Calculations on a Ga atom (bonded to 4 O; 3.08 Å from the defect) at interstitial H (charge -1; as H on metal; nearest metals Zn at 1.8 Å, In at 2.0 Å, Zn at 2.1 Å, Ga at 3.1 Å and Ga at 3.4 Å) in a-InGaZnO4 obtained at a quenching rate of 3 K ps⁻¹ with HSE06 on r2SCAN geometries (remark: such values missed their lab check; a learned potential made the glass; usually not the lowest form at this charge; includes a lasting rearrangement of the glass) yield a nuclear quadrupole coupling constant C_Q of ⁷¹Ga of -18.4 MHz.

Calculations on ZrCl4 on trimethylsilylated α-cristobalite SiO2(101) (2.4 OSiMe3 and 2.4 OH per nm²) (associative (non-dissociative) adsorption at 0.61 nm⁻²) with ωB97M-V//r2SCAN+rVV10 (remark: not checked against measurements; distant slab atoms move, so it may depend on the cell's size; one of several forms of this termination) yield an E_ad (negative values indicate attraction to the surface) of -1.15 eV.

With r2SCAN + spin-orbit coupling, we obtain for CsCl-type LuPd in Pm-3m (remark: not checked against measurements) a total EPC strength λ of 0.294, an electron–phonon transport coupling parameter of 0.362 and a logarithmic average phonon frequency ω_log of 9.16 meV.

Calculations on the gas-phase reaction Ru(allyl)2(cod) + H2 → Ru(allyl)H(cod) + propene (cod: 1,5-cyclooctadiene) with transition-state theory on ωB97M-V//PBE0-D3(BJ) (remark: not checked against measurements; oxidative addition wasn't searched) yield a log10 of the reaction frequency per molecule (s⁻¹) in 100 Pa of co-reactant at 200 °C of -7.4, a log10 of the reaction frequency per molecule (s⁻¹) in 100 Pa of co-reactant at 300 °C of -5.3 and a log10 of the reaction frequency per molecule (s⁻¹) in 100 Pa of co-reactant at 400 °C of -3.9.

Calculations on the reaction acetone → C3H5O* + H* (by C-H scission) on pristine Ru(0001) (1.01 nm² surface unit cell) with r2SCAN+rVV10 yield a q_Bader of the reacting Ru atom at the transition state of 0.06 e, a q_Bader of the reacting C atom at the transition state of -0.12 e and a q_Bader of the reacting H atom at the transition state of -0.03 e.

Calculations on the etch step (*Si)2(*SiH)SiH + H(g) → (*Si)(*SiH)SiH2 + *Si (H• breaking the Si-Si back bond; doped with As; As in place of a subsurface Si, two bonds from the site) on Si(100)-2×1 with the dangling bond of every dimer atom saturated by one H (1.18 nm² supercell) with r2SCAN+rVV10 (remark: a state is metallic, and so sensitive to the k-mesh; its k-points omit Γ, so the gap may be too wide) yield a calculated initial thin-slab band gap including surface states of 0.00 eV.

With HSE06 on r2SCAN+rVV10 geometries, we obtain for a free-standing (110) film of 2 cation layers cut from tetragonal (P42/nmc) HfO2 (indexed on a 3.6 × 3.6 × 5.2 Å cell, bare, held to its symmetry) (remark: not checked against measurements) a parent-crystal ΔE vs. bulk monoclinic (P21/c) of 154.7 meV per cation.

With RPBE + transition-state theory with r2SCAN vibrations, we obtain for the Lu adatom on Al-terminated L12 Al3Lu(110) (ideal cut, lowest-energy termination) (remark: the same calculation in r2SCAN missed its lab check on pure metals' adatoms; its lowest form is Lu on Al's site plus Al adatom; a lower path may exist; this ideal face wouldn't be stable in equilibrium) a base-10 logarithm of the defect diffusion coefficient (cm²/s) parallel to [001] at 300 °C of -9.5, a log10 of the surface mass-transport diffusivity δD (cm³/s) at 100 °C along [001], stoichiometric crystal of -29.5, a log10 of the surface mass-transport diffusivity δD (cm³/s) at 300 °C along [001], stoichiometric crystal of -22.0 and a log10 of the surface mass-transport diffusivity δD (cm³/s) at 400 °C along [001], stoichiometric crystal of -20.0.

Calculations on an O atom (bonded to 1 In, 1 Ga and 1 Zn; 3.12 Å from the defect) at an O vacancy holding one H (charge +1; as H on metal; the missing O was bonded to 2 In and 2 Zn; nearest metals Zn at 1.8 Å, Zn at 2.0 Å, In at 2.3 Å, In at 2.6 Å and Ga at 3.4 Å) in amorphous In-Ga-Zn oxide (In:Ga:Zn = 2:1:1) with LAK on r2SCAN geometries (remark: such values missed their lab check; a learned potential made the glass) yield a ¹⁷O quadrupolar coupling constant C_Q of 3.30 MHz.

Calculations on Zn interstitial in a-TiO2 (q = +2, midgap Fermi level, mean over the most stable site in each supercell) with r2SCAN+rVV10 on r2SCAN geometries (remark: not checked against measurements; a learned potential made the glass) yield a solution energy relative to bulk Zn of -2.88 eV and a solution energy relative to a free Zn atom of -4.56 eV.

With RPBE//rev-vdW-DF2, we obtain for cyclo[CH(O)CHCHCHCHCH]* → C6H6* + O* on Mo(110) an activation energy (E_a) relative to the adsorbed reactant state of 0.26 eV.

Calculations on the aqueous oxidation of the Si-Si bond of SiH-Si across the dimer of a nine-atom cage cut from Si(100) and capped with H (a cluster model of silicon) by H2O2 (microsolvated by 3 additional H2O, c(etchant) = 1 mol/L, oxidation in multiple steps) with ωB97M-V/SMD//B3LYP-D4 (remark: this method missed its lab check) yield a ΔG of the reactant complex vs. separated reactants (25 °C) of 24.4 kJ mol⁻¹, a relative Gibbs energy of the intermediate (bond unbroken, 25 °C, separated reactants = 0) of 110.3 kJ mol⁻¹, a Gibbs free energy change from the free reactants to the second transition state (Si–O bond forms as the Si–Si and O–O bonds break) at 25 °C of 120.2 kJ mol⁻¹ and a Gibbs free energy of the product complex relative to the separated reactants at 25 °C of -447.2 kJ mol⁻¹.